Relaxed structures from a DFT study of interstitial Mo inside the layer in free-standing monolayer MoSi2N4

They can include metastable forms and reference structures, such as a clean host or a free molecule. Learned potentials proposed many of the starting structures, and made any amorphous part.

A slab (Mo37N144Si72), relaxed in rev-vdW-DF2:
253
Lattice="17.4158 0 0 -8.7079 15.0825 0 0 0 23" pbc="T T F"
N 1.466 0.846 7.932
N 15.952 0.846 7.933
N 0.001 3.427 7.88
N -5.74 13.37 7.879
N 5.742 13.37 7.88
N 8.709 13.39 7.93
N 4.358 0.834 8.009
N 7.258 0.838 8.011
N 10.159 0.838 8.011
N 13.059 0.834 8.01
N 2.902 3.357 8.01
N 5.805 3.351 8.012
N 8.709 3.352 8.009
N 11.612 3.351 8.012
N 14.515 3.357 8.009
N -1.454 5.887 8.002
N 1.455 5.887 8.002
N 4.355 5.867 8.012
N 7.258 5.865 8.009
N 10.16 5.865 8.009
N 13.062 5.867 8.011
N -2.9 8.381 8.007
N 0.001 8.386 8.003
N 2.902 8.38 8.007
N 5.805 8.379 8.011
N 8.709 8.381 8.012
N 11.612 8.379 8.011
N -4.337 10.88 8.002
N -1.445 10.89 8.002
N 1.446 10.89 8.003
N 4.338 10.88 8.002
N 7.252 10.892 8.009
N 10.165 10.892 8.009
N -2.882 13.399 8.002
N 0.001 13.405 8.007
N 2.883 13.399 8.002
Si 0.001 1.748 8.346
Si -7.195 14.209 8.346
Si 7.196 14.209 8.346
Si 2.911 1.681 8.509
Si 5.808 1.675 8.515
Si 8.709 1.677 8.512
Si 11.609 1.675 8.515
Si 14.506 1.681 8.51
Si -1.45 4.213 8.49
Si 1.451 4.213 8.49
Si 4.355 4.192 8.515
Si 7.257 4.19 8.511
Si 10.16 4.19 8.511
Si 13.062 4.192 8.515
Si -2.904 6.71 8.511
Si 0.001 6.716 8.506
Si 2.906 6.71 8.512
Si 5.807 6.703 8.512
Si 8.709 6.704 8.511
Si 11.61 6.703 8.512
Si -4.349 9.212 8.511
Si -1.449 9.218 8.507
Si 1.45 9.218 8.507
Si 4.35 9.212 8.511
Si 7.255 9.216 8.515
Si 10.162 9.216 8.515
Si -5.784 11.72 8.49
Si -2.892 11.725 8.506
Si 0.001 11.73 8.507
Si 2.893 11.725 8.506
Si 5.785 11.72 8.49
Si 8.709 11.722 8.509
Si -4.334 14.232 8.49
Si -1.444 14.244 8.511
Si 1.445 14.244 8.511
Si 4.335 14.232 8.49
N 0.001 1.923 10.094
N -7.044 14.122 10.093
N 7.045 14.122 10.093
N -1.452 4.222 10.241
N 1.453 4.222 10.241
N -5.778 11.714 10.241
N 5.779 11.714 10.241
N -4.325 14.23 10.241
N 4.326 14.23 10.241
N 2.9 1.675 10.255
N 5.807 1.674 10.257
N 8.708 1.678 10.255
N 11.61 1.674 10.257
N 14.517 1.675 10.255
N 4.353 4.192 10.257
N 7.257 4.19 10.254
N 10.16 4.19 10.254
N 13.064 4.192 10.257
N -2.904 6.711 10.254
N 0.001 6.718 10.251
N 2.905 6.711 10.254
N 5.807 6.703 10.255
N 8.709 6.704 10.254
N 11.61 6.703 10.255
N -4.348 9.212 10.254
N -1.449 9.219 10.251
N 1.45 9.219 10.251
N 4.349 9.212 10.254
N 7.255 9.218 10.257
N 10.162 9.218 10.257
N -2.889 11.724 10.25
N 0.001 11.729 10.251
N 2.891 11.724 10.25
N 8.709 11.734 10.255
N -1.444 14.243 10.254
N 1.445 14.243 10.254
Mo 0 0.002 10.467
Mo 8.709 0.001 11.5
Mo 4.353 2.513 11.5
Mo 7.257 2.515 11.5
Mo 10.16 2.515 11.5
Mo 13.064 2.513 11.5
Mo -1.46 2.562 11.5
Mo 1.461 2.562 11.5
Mo -2.901 5.041 11.5
Mo 2.902 5.041 11.5
Mo 5.806 5.027 11.5
Mo 8.709 5.028 11.5
Mo 11.611 5.027 11.5
Mo 0.001 5.052 11.5
Mo -4.354 7.541 11.5
Mo -1.451 7.549 11.5
Mo 1.452 7.549 11.5
Mo 4.355 7.541 11.5
Mo 7.258 7.541 11.5
Mo 10.159 7.541 11.5
Mo -5.792 10.05 11.5
Mo 5.794 10.05 11.5
Mo -2.895 10.052 11.5
Mo 0.001 10.055 11.5
Mo 2.897 10.051 11.5
Mo 8.709 10.057 11.5
Mo -7.22 12.537 11.5
Mo 7.221 12.537 11.5
Mo -4.332 12.557 11.5
Mo -1.444 12.565 11.5
Mo 1.445 12.565 11.5
Mo 4.333 12.557 11.5
Mo -5.759 15.067 11.5
Mo -2.891 15.075 11.5
Mo 2.892 15.075 11.5
Mo 5.761 15.067 11.499
Mo 0.001 0.001 12.534
N 2.9 1.675 12.744
N 5.807 1.674 12.742
N 8.708 1.678 12.744
N 11.61 1.674 12.742
N 14.517 1.675 12.744
N 4.353 4.192 12.742
N 7.257 4.19 12.745
N 10.16 4.19 12.745
N 13.064 4.192 12.742
N -2.904 6.711 12.745
N 0.001 6.718 12.749
N 2.905 6.711 12.745
N 5.807 6.703 12.745
N 8.709 6.704 12.745
N 11.61 6.703 12.744
N -4.348 9.212 12.745
N -1.449 9.219 12.748
N 1.45 9.219 12.748
N 4.349 9.212 12.745
N 7.255 9.218 12.742
N 10.162 9.218 12.742
N -2.89 11.724 12.749
N 0.001 11.729 12.748
N 2.891 11.724 12.749
N 8.709 11.734 12.744
N -1.444 14.243 12.745
N 1.445 14.243 12.745
N -1.452 4.223 12.759
N 1.453 4.222 12.759
N -5.777 11.714 12.758
N 5.779 11.714 12.758
N -4.325 14.23 12.758
N 4.326 14.23 12.758
N 0 1.922 12.907
N -7.043 14.122 12.907
N 7.045 14.123 12.906
Si 2.911 1.681 14.49
Si 5.808 1.675 14.484
Si 8.708 1.677 14.487
Si 11.609 1.675 14.484
Si 14.506 1.681 14.49
Si -1.45 4.213 14.51
Si 1.451 4.213 14.51
Si 4.355 4.192 14.485
Si 7.257 4.19 14.488
Si 10.16 4.19 14.488
Si 13.062 4.193 14.485
Si -2.904 6.71 14.488
Si 0.001 6.716 14.493
Si 2.905 6.71 14.488
Si 5.807 6.703 14.488
Si 8.709 6.704 14.488
Si 11.61 6.703 14.487
Si -4.349 9.212 14.488
Si -1.449 9.218 14.492
Si 1.45 9.218 14.492
Si 4.35 9.212 14.488
Si 7.255 9.216 14.484
Si 10.162 9.216 14.484
Si -5.784 11.72 14.509
Si -2.892 11.725 14.493
Si 0 11.73 14.492
Si 2.893 11.725 14.493
Si 5.785 11.72 14.509
Si 8.709 11.722 14.49
Si -4.334 14.233 14.509
Si -1.444 14.244 14.488
Si 1.445 14.244 14.488
Si 4.335 14.233 14.51
Si 0.001 1.748 14.655
Si -7.194 14.209 14.654
Si 7.195 14.21 14.654
N 4.358 0.834 14.99
N 7.258 0.838 14.988
N 10.159 0.838 14.988
N 13.059 0.835 14.99
N 2.902 3.357 14.99
N 5.805 3.351 14.987
N 8.709 3.352 14.99
N 11.612 3.351 14.987
N 14.515 3.357 14.99
N -1.454 5.887 14.998
N 1.455 5.887 14.998
N 4.355 5.867 14.988
N 7.258 5.866 14.99
N 10.16 5.866 14.99
N 13.062 5.867 14.988
N -2.9 8.381 14.992
N 0.001 8.386 14.997
N 2.902 8.381 14.993
N 5.805 8.379 14.988
N 8.709 8.381 14.987
N 11.612 8.379 14.988
N -4.337 10.88 14.997
N -1.445 10.89 14.997
N 1.446 10.89 14.997
N 4.338 10.88 14.998
N 7.252 10.892 14.99
N 10.165 10.892 14.99
N -2.882 13.399 14.997
N 0.001 13.405 14.992
N 2.883 13.399 14.997
N 1.466 0.846 15.067
N 15.951 0.847 15.069
N 0 3.427 15.121
N -5.74 13.37 15.12
N 5.741 13.37 15.12
N 8.709 13.391 15.067

A slab (Mo37N144Si72, charge -1, net moment 1 μB), relaxed in rev-vdW-DF2:
253
Lattice="17.4158 0 0 -8.7079 15.0825 0 0 0 23" pbc="T T F"
N 1.494 0.863 7.876
N 15.922 0.863 7.877
N 0 3.408 7.885
N -5.758 13.38 7.885
N 5.758 13.38 7.885
N 8.708 13.356 7.874
N 4.366 0.835 8.005
N 7.259 0.838 8.009
N 10.157 0.838 8.009
N 13.05 0.835 8.005
N 2.905 3.364 8.005
N 5.805 3.352 8.012
N 8.708 3.352 8.007
N 11.611 3.352 8.012
N 14.511 3.364 8.006
N -1.453 5.883 8
N 1.453 5.883 8
N 4.355 5.868 8.009
N 7.257 5.865 8.007
N 10.159 5.865 8.007
N 13.061 5.868 8.009
N -2.901 8.38 8.005
N 0 8.385 8
N 2.901 8.38 8.005
N 5.803 8.377 8.009
N 8.708 8.38 8.012
N 11.613 8.377 8.009
N -4.34 10.883 7.999
N -1.446 10.891 8
N 1.446 10.891 8
N 4.34 10.883 8
N 7.247 10.884 8.005
N 10.169 10.884 8.005
N -2.887 13.4 7.999
N 0 13.406 8.005
N 2.887 13.4 8
Si 0 1.702 8.353
Si -7.237 14.232 8.354
Si 7.237 14.232 8.354
Si 2.912 1.682 8.494
Si 5.808 1.674 8.519
Si 8.708 1.676 8.515
Si 11.608 1.674 8.519
Si 14.503 1.682 8.495
Si -1.444 4.203 8.49
Si 1.444 4.203 8.491
Si 4.353 4.193 8.519
Si 7.256 4.19 8.514
Si 10.16 4.19 8.514
Si 13.063 4.193 8.519
Si -2.903 6.708 8.514
Si 0 6.713 8.509
Si 2.903 6.708 8.514
Si 5.805 6.703 8.515
Si 8.708 6.704 8.514
Si 11.611 6.703 8.515
Si -4.351 9.215 8.513
Si -1.45 9.218 8.51
Si 1.45 9.218 8.51
Si 4.351 9.215 8.514
Si 7.253 9.216 8.519
Si 10.163 9.216 8.519
Si -5.791 11.731 8.49
Si -2.895 11.727 8.508
Si 0 11.73 8.509
Si 2.895 11.727 8.508
Si 5.791 11.731 8.49
Si 8.708 11.719 8.494
Si -4.347 14.233 8.49
Si -1.448 14.243 8.513
Si 1.448 14.243 8.513
Si 4.347 14.233 8.49
N 0.001 1.923 10.094
N -7.045 14.123 10.095
N 7.045 14.122 10.095
N 2.898 1.674 10.249
N 14.518 1.674 10.249
N -1.452 4.222 10.242
N 1.453 4.222 10.242
N -5.779 11.714 10.242
N 5.779 11.714 10.242
N 8.708 11.735 10.248
N -4.326 14.23 10.242
N 4.326 14.23 10.242
N 5.806 1.674 10.259
N 8.708 1.678 10.256
N 11.61 1.674 10.259
N 4.353 4.192 10.259
N 7.257 4.19 10.255
N 10.159 4.19 10.255
N 13.063 4.192 10.259
N -2.904 6.711 10.255
N 0 6.718 10.252
N 2.904 6.711 10.255
N 5.807 6.703 10.256
N 8.708 6.703 10.255
N 11.609 6.703 10.256
N -4.348 9.213 10.255
N -1.449 9.219 10.252
N 1.449 9.219 10.252
N 4.348 9.213 10.255
N 7.254 9.217 10.259
N 10.162 9.217 10.259
N -2.89 11.724 10.251
N 0 11.729 10.252
N 2.89 11.724 10.251
N -1.445 14.242 10.255
N 1.445 14.242 10.255
Mo -0.001 0.002 10.453
Mo 8.708 0 11.5
Mo 4.349 2.512 11.5
Mo 7.256 2.514 11.5
Mo 10.16 2.514 11.5
Mo 13.067 2.511 11.501
Mo -1.459 2.561 11.501
Mo 1.46 2.561 11.501
Mo -2.9 5.041 11.501
Mo 2.9 5.041 11.501
Mo 5.805 5.027 11.501
Mo 8.708 5.028 11.5
Mo 11.611 5.027 11.501
Mo 0 5.051 11.501
Mo -4.354 7.542 11.501
Mo -1.451 7.549 11.501
Mo 1.451 7.549 11.501
Mo 4.354 7.542 11.501
Mo 7.257 7.542 11.501
Mo 10.159 7.542 11.501
Mo -5.793 10.051 11.5
Mo -2.896 10.052 11.5
Mo 0 10.056 11.5
Mo 2.896 10.052 11.5
Mo 5.793 10.051 11.5
Mo 8.708 10.06 11.5
Mo -7.221 12.539 11.501
Mo 7.221 12.539 11.501
Mo -4.335 12.558 11.5
Mo -1.445 12.565 11.5
Mo 1.445 12.565 11.5
Mo 4.335 12.558 11.5
Mo -5.762 15.067 11.501
Mo -2.893 15.074 11.5
Mo 2.893 15.074 11.5
Mo 5.761 15.066 11.501
Mo 0 0.002 12.549
N 5.806 1.674 12.742
N 8.708 1.678 12.745
N 11.61 1.674 12.742
N 4.353 4.192 12.742
N 7.257 4.19 12.745
N 10.159 4.19 12.745
N 13.063 4.192 12.742
N -2.904 6.711 12.746
N 0 6.719 12.75
N 2.904 6.711 12.746
N 5.807 6.703 12.745
N 8.708 6.703 12.745
N 11.609 6.703 12.745
N -4.348 9.213 12.746
N -1.449 9.219 12.749
N 1.449 9.219 12.749
N 4.348 9.213 12.746
N 7.254 9.217 12.742
N 10.162 9.217 12.742
N -2.89 11.724 12.749
N 0 11.729 12.749
N 2.89 11.724 12.749
N -1.445 14.242 12.746
N 1.445 14.242 12.746
N 2.899 1.674 12.753
N 14.518 1.674 12.752
N -1.452 4.222 12.76
N 1.453 4.222 12.76
N -5.779 11.714 12.759
N 5.779 11.714 12.759
N 8.708 11.735 12.753
N -4.326 14.23 12.759
N 4.326 14.23 12.759
N 0 1.923 12.908
N -7.045 14.122 12.906
N 7.045 14.123 12.906
Si 2.912 1.682 14.507
Si 5.808 1.674 14.482
Si 8.708 1.676 14.486
Si 11.608 1.674 14.482
Si 14.504 1.682 14.507
Si -1.444 4.203 14.512
Si 1.444 4.203 14.512
Si 4.353 4.194 14.482
Si 7.256 4.19 14.487
Si 10.16 4.19 14.487
Si 13.063 4.193 14.483
Si -2.903 6.708 14.488
Si 0 6.713 14.493
Si 2.903 6.708 14.488
Si 5.805 6.704 14.486
Si 8.708 6.704 14.487
Si 11.611 6.703 14.486
Si -4.351 9.216 14.487
Si -1.45 9.218 14.491
Si 1.45 9.218 14.491
Si 4.351 9.215 14.487
Si 7.253 9.216 14.482
Si 10.163 9.216 14.482
Si -5.791 11.731 14.511
Si -2.895 11.727 14.492
Si 0 11.73 14.491
Si 2.895 11.727 14.492
Si 5.791 11.731 14.511
Si 8.708 11.719 14.507
Si -4.347 14.233 14.511
Si -1.448 14.243 14.487
Si 1.448 14.243 14.487
Si 4.347 14.233 14.511
Si 0 1.702 14.649
Si -7.237 14.233 14.647
Si 7.236 14.232 14.647
N 4.366 0.835 14.996
N 7.259 0.838 14.992
N 10.157 0.838 14.992
N 13.05 0.835 14.996
N 2.905 3.364 14.996
N 5.805 3.352 14.989
N 8.708 3.352 14.993
N 11.611 3.352 14.989
N 14.511 3.364 14.996
N -1.453 5.884 15.002
N 1.453 5.884 15.002
N 4.355 5.869 14.992
N 7.257 5.866 14.994
N 10.159 5.865 14.994
N 13.061 5.868 14.992
N -2.901 8.381 14.996
N 0 8.386 15.001
N 2.901 8.381 14.996
N 5.803 8.377 14.992
N 8.708 8.38 14.989
N 11.612 8.377 14.992
N -4.34 10.883 15.001
N -1.447 10.891 15.001
N 1.446 10.891 15.001
N 4.34 10.883 15.001
N 7.247 10.884 14.996
N 10.169 10.884 14.996
N -2.887 13.4 15.001
N 0 13.406 14.996
N 2.887 13.4 15.001
N 1.494 0.863 15.125
N 15.922 0.863 15.125
N 0 3.409 15.118
N -5.758 13.38 15.116
N 5.757 13.379 15.116
N 8.708 13.356 15.126

A slab (Mo37N144Si72, charge -2), relaxed in rev-vdW-DF2:
253
Lattice="17.4158 0 0 -8.7079 15.0825 0 0 0 23" pbc="T T F"
N 1.525 0.881 7.818
N 15.892 0.88 7.818
N 8.709 13.32 7.815
N 0 3.386 7.89
N -5.777 13.391 7.891
N 5.778 13.39 7.891
N 4.374 0.835 8
N 7.261 0.838 8.005
N 10.155 0.838 8.005
N 13.042 0.835 8
N 2.91 3.371 8
N 5.806 3.352 8.009
N 8.708 3.352 8.003
N 11.61 3.352 8.009
N 14.506 3.371 8
N -1.452 5.878 7.996
N 1.452 5.879 7.996
N 4.355 5.869 8.005
N 7.257 5.865 8.004
N 10.159 5.865 8.004
N 13.061 5.869 8.005
N -2.901 8.38 8
N 0 8.384 7.996
N 2.902 8.38 8.001
N 5.803 8.376 8.005
N 8.708 8.378 8.009
N 11.613 8.376 8.005
N -4.343 10.886 7.996
N -1.447 10.891 7.996
N 1.448 10.891 7.996
N 4.344 10.886 7.996
N 7.244 10.877 8
N 10.173 10.877 7.999
N -2.892 13.401 7.996
N 0 13.406 8
N 2.892 13.401 7.996
Si 0 1.642 8.36
Si -7.289 14.262 8.361
Si 7.29 14.262 8.361
Si 2.915 1.683 8.478
Si 5.808 1.672 8.521
Si 8.708 1.675 8.516
Si 11.608 1.672 8.521
Si 14.501 1.683 8.479
Si -1.437 4.189 8.489
Si 1.437 4.19 8.489
Si 4.352 4.194 8.521
Si 7.256 4.189 8.516
Si 10.16 4.189 8.516
Si 13.064 4.194 8.521
Si -2.9 6.705 8.514
Si 0 6.708 8.509
Si 2.9 6.705 8.514
Si 5.805 6.704 8.516
Si 8.708 6.704 8.516
Si 11.612 6.704 8.516
Si -4.352 9.219 8.513
Si -1.45 9.218 8.51
Si 1.45 9.218 8.51
Si 4.352 9.219 8.514
Si 7.252 9.216 8.521
Si 10.164 9.216 8.52
Si -5.799 11.744 8.488
Si -2.899 11.729 8.508
Si 0 11.73 8.51
Si 2.899 11.729 8.509
Si 5.799 11.744 8.488
Si 8.708 11.716 8.477
Si -4.362 14.233 8.488
Si -1.452 14.242 8.513
Si 1.452 14.242 8.513
Si 4.362 14.233 8.488
N 0 1.924 10.097
N -7.045 14.122 10.098
N 7.044 14.122 10.098
N 2.897 1.673 10.241
N 14.52 1.672 10.241
N -1.453 4.222 10.241
N 1.453 4.222 10.241
N -5.779 11.714 10.241
N 5.779 11.714 10.241
N 8.708 11.736 10.241
N -4.326 14.23 10.241
N 4.327 14.23 10.241
N 5.807 1.674 10.259
N 8.708 1.677 10.255
N 11.609 1.674 10.259
N 4.353 4.192 10.259
N 7.257 4.19 10.255
N 10.159 4.19 10.255
N 13.063 4.192 10.259
N -2.903 6.711 10.253
N 0 6.718 10.251
N 2.903 6.711 10.254
N 5.806 6.703 10.255
N 8.708 6.703 10.255
N 11.61 6.703 10.255
N -4.348 9.213 10.253
N -1.449 9.219 10.25
N 1.449 9.219 10.251
N 4.348 9.213 10.253
N 7.254 9.216 10.259
N 10.162 9.216 10.259
N -2.89 11.724 10.25
N 0 11.728 10.25
N 2.89 11.724 10.251
N -1.445 14.242 10.253
N 1.445 14.242 10.253
Mo -0.001 0.003 10.44
Mo 8.708 -0.001 11.499
Mo 4.347 2.51 11.5
Mo 7.256 2.514 11.499
Mo 10.16 2.514 11.5
Mo 13.069 2.51 11.5
Mo -1.458 2.56 11.5
Mo 1.459 2.56 11.501
Mo -2.899 5.04 11.5
Mo 0 5.049 11.5
Mo 2.899 5.04 11.5
Mo 5.805 5.027 11.5
Mo 8.708 5.027 11.5
Mo 11.611 5.027 11.5
Mo -4.353 7.542 11.5
Mo -1.451 7.549 11.5
Mo 1.451 7.549 11.5
Mo 4.353 7.542 11.5
Mo 7.257 7.542 11.5
Mo 10.159 7.542 11.5
Mo -5.793 10.052 11.499
Mo -2.896 10.052 11.499
Mo 0 10.055 11.499
Mo 2.896 10.052 11.5
Mo 5.793 10.052 11.5
Mo 8.708 10.063 11.5
Mo -7.221 12.54 11.5
Mo 7.222 12.54 11.5
Mo -4.336 12.559 11.499
Mo -1.445 12.565 11.499
Mo 1.445 12.565 11.499
Mo 4.336 12.559 11.5
Mo -5.763 15.066 11.5
Mo -2.894 15.073 11.499
Mo 2.894 15.073 11.5
Mo 5.763 15.066 11.5
Mo 0 0.003 12.561
N 5.807 1.674 12.74
N 8.708 1.677 12.744
N 11.609 1.674 12.74
N 4.353 4.192 12.74
N 7.257 4.19 12.744
N 10.159 4.19 12.744
N 13.063 4.192 12.74
N -2.903 6.711 12.746
N 0 6.719 12.749
N 2.903 6.711 12.746
N 5.806 6.703 12.744
N 8.708 6.703 12.744
N 11.61 6.703 12.744
N -4.348 9.214 12.746
N -1.449 9.219 12.748
N 1.449 9.219 12.749
N 4.348 9.213 12.746
N 7.254 9.216 12.74
N 10.162 9.216 12.74
N -2.89 11.724 12.748
N 0 11.728 12.748
N 2.89 11.724 12.749
N -1.445 14.242 12.746
N 1.445 14.242 12.746
N 2.897 1.673 12.759
N 14.519 1.673 12.759
N -1.453 4.222 12.759
N 1.453 4.222 12.759
N -5.779 11.714 12.758
N 5.779 11.714 12.758
N 8.708 11.736 12.759
N -4.326 14.231 12.758
N 4.326 14.23 12.758
N 0.001 1.924 12.904
N -7.044 14.121 12.902
N 7.044 14.122 12.903
Si 2.914 1.683 14.522
Si 5.808 1.672 14.478
Si 8.708 1.675 14.483
Si 11.608 1.672 14.479
Si 14.502 1.683 14.522
Si -1.437 4.19 14.512
Si 1.437 4.19 14.512
Si 4.352 4.194 14.479
Si 7.256 4.189 14.483
Si 10.16 4.189 14.483
Si 13.064 4.194 14.479
Si -2.9 6.705 14.486
Si 0 6.708 14.491
Si 2.9 6.705 14.486
Si 5.804 6.704 14.483
Si 8.708 6.704 14.483
Si 11.612 6.704 14.483
Si -4.352 9.219 14.486
Si -1.451 9.218 14.489
Si 1.45 9.218 14.489
Si 4.352 9.219 14.486
Si 7.252 9.216 14.478
Si 10.164 9.216 14.479
Si -5.799 11.744 14.511
Si -2.899 11.729 14.49
Si 0 11.73 14.489
Si 2.899 11.729 14.49
Si 5.799 11.744 14.511
Si 8.708 11.716 14.522
Si -4.363 14.233 14.511
Si -1.452 14.242 14.485
Si 1.451 14.242 14.486
Si 4.362 14.233 14.511
Si 0.001 1.642 14.641
Si -7.29 14.263 14.638
Si 7.289 14.262 14.639
N 4.374 0.835 15
N 7.261 0.838 14.994
N 10.155 0.838 14.994
N 13.042 0.835 15
N 2.91 3.371 15
N 5.806 3.352 14.99
N 8.708 3.352 14.996
N 11.61 3.352 14.99
N 14.506 3.371 15
N -1.452 5.879 15.004
N 1.452 5.879 15.004
N 4.356 5.87 14.994
N 7.257 5.865 14.996
N 10.159 5.865 14.996
N 13.06 5.869 14.994
N -2.902 8.38 14.999
N 0 8.384 15.003
N 2.901 8.38 14.999
N 5.803 8.376 14.994
N 8.708 8.379 14.99
N 11.613 8.376 14.994
N -4.344 10.887 15.003
N -1.448 10.891 15.003
N 1.447 10.891 15.003
N 4.343 10.886 15.003
N 7.243 10.877 15
N 10.172 10.877 15
N -2.892 13.401 15.003
N 0 13.406 14.999
N 2.891 13.401 15.003
N 0 3.387 15.111
N -5.778 13.391 15.109
N 5.776 13.39 15.109
N 1.525 0.882 15.184
N 15.892 0.88 15.182
N 8.708 13.321 15.185
